DFT results

Interstitial Ge (Ge<sub>i</sub>) in α-Ge (at the measured lattice, charge +1, spin 1/2, about Cs symmetry, nucleus: Ge with 4 Ge at 2.41 to 2.44 Å, 7.33 Å from the atom with the most spin) was studied in HSE06 (remark: this charge is never the stable one; the isotropic part lacks core polarization), where its principal ⁷³Ge hyperfine value (smallest in size) equals -7.48 MHz, its principal ⁷³Ge hyperfine value (middle in size) equals -7.78 MHz and its principal ⁷³Ge hyperfine value (largest in size) equals -12.2 MHz.